Compound & Symmetry & Theory & Share of Pb s in the valence edge [%] \\
\hline
monoclinic F10Pb3 & C2/m, No. 12 & r2SCAN+rVV10 & 39 \\